- wurtzite AlN (space group P63mc), S on N's site next to Ti on Al's site, in its lowest form at each charge: hybrid DFT (HSE06) (remark: the pair may not be bound; not checked against measurements) formation energy change ΔE_form at the VBM for defect charge +2 and a -1.5% hydrostatic change in cell volume 291 meV, formation energy change ΔE_form at the VBM for defect charge +2 and a +1.5% hydrostatic change in cell volume -281 meV, formation energy at -2% (001) biaxial strain relative to the unstrained crystal, charge state +2, Fermi level at the valence band maximum 422 meV, formation energy at +2% (001) biaxial strain relative to the unstrained crystal, charge state +2, Fermi level at the valence band maximum -371 meV, formation enthalpy change of the defect in charge state +2 with uniaxial loading along [100] to -1% strain, preferred orientation, Fermi energy at the valence-band edge 61 meV, formation enthalpy change of the defect in charge state +2 with uniaxial loading along [100] to +1% strain, preferred orientation, Fermi energy at the valence-band edge -66 meV
- monoclinic hafnium dioxide (space group P21/c), Sr_Hf-C_O, lowest-energy configuration for each charge state: hybrid DFT (HSE06) (remark: not checked against measurements) formation energy change ΔE_form at the VBM for defect charge -2 and a -1.5% hydrostatic change in cell volume 338 meV, formation energy change ΔE_form at the VBM for defect charge -2 and a +1.5% hydrostatic change in cell volume -368 meV, formation energy at -2% (001) biaxial strain relative to the unstrained crystal, charge state -2, Fermi level at the valence band maximum 676 meV, change in defect formation energy at -1% strain under uniaxial stress along [100], charge state -2, Fermi level at the VBM 93 meV, change in defect formation energy at +1% strain under uniaxial stress along [100], charge state -2, Fermi level at the VBM -120 meV
- 4H-silicon carbide, Ga_Si-B_Si, lowest-energy configuration for each charge state: hybrid DFT (HSE06) (remark: not checked against measurements) formation energy change ΔE_form at the VBM for defect charge -1 and a -1.5% hydrostatic change in cell volume -44 meV, formation energy change ΔE_form at the VBM for defect charge -1 and a +1.5% hydrostatic change in cell volume 39 meV, formation energy at -2% (001) biaxial strain relative to the unstrained crystal, charge state -1, Fermi level at the valence band maximum -269 meV, formation energy at +2% (001) biaxial strain relative to the unstrained crystal, charge state -1, Fermi level at the valence band maximum 16 meV, formation enthalpy change of the defect in charge state -1 with uniaxial loading along [100] to -1% strain, preferred orientation, Fermi energy at the valence-band edge -124 meV, formation enthalpy change of the defect in charge state -1 with uniaxial loading along [100] to +1% strain, preferred orientation, Fermi energy at the valence-band edge -33 meV
- c-silicon, Cl_i-Bi_Si, lowest-energy configuration for each charge state: hybrid DFT (HSE06) ΔE^f (q = 0, hydrostatic, ΔV/V0 = -1.5%) 301 meV, ΔE^f (q = 0, hydrostatic, ΔV/V0 = +1.5%) -296 meV, formation energy shift for q = 0 under -2% in-plane biaxial strain on (001), energetically preferred orientation 438 meV, formation energy at -1% strain under [110] uniaxial stress relative to the unstrained crystal, charge state 0, energetically most favourable orientation 58 meV